DFT results

monolayer In₂SSe₂ in the α-In₂Se₃ structure with atomic sequence S–In–Se–In–Se from bottom to top, polar form with its fourfold metal at the bottom, uniform polarization reversal at fixed lattice, starting from fourfold metal below and sixfold above, s = path length over all atoms by r2SCAN+rVV10 (remark: not checked against measurements) → energy relative to the start at s = 2.63 Å -19.9 meV per 5-atom cell, energy relative to the start at s = 3.04 Å 2.7 meV per 5-atom cell, energy relative to the start at s = 3.43 Å 25.1 meV per 5-atom cell, energy relative to the start at s = 3.81 Å 31.8 meV per 5-atom cell, energy relative to the start at s = 4.2 Å 24.6 meV per 5-atom cell, energy relative to the start at s = 4.58 Å 12.8 meV per 5-atom cell